{"compound": "a-InGaZnO4 at a low density of 4.75 g/cm³", "system": "O atom (bonded to 3 In; 2.70 Å from the defect) at interstitial H (charge +1; as a hydroxyl; nearest metals In at 2.6 Å, In at 2.6 Å, Zn at 2.8 Å, In at 2.8 Å and Zn at 3.0 Å)", "method": "LAK on r²SCAN geometries", "remark": "such values missed their lab check; a learned potential made the glass", "nuclear quadrupole coupling constant C_Q of ¹⁷O [MHz]": 3.81}